When tetragonal ordered Ti₀.₅Hf₀.₅O₂ [#88] is calculated with r²SCAN, the volume is 11 Å³ per atom.
When trigonal BaSr₂MgSi₂O₈ [#164] is calculated with rigid-ion Morse (force field), the volume is 14 Å³ per atom.
When orthorhombic Ta₅In₃ [#65] is calculated with HSE12s, the volume is 19 Å³ per atom.
We ran PET-OMAD-S (machine-learned potential) on orthorhombic Al₂STe₂ [#44] and found that its volume is 28 Å³ per atom.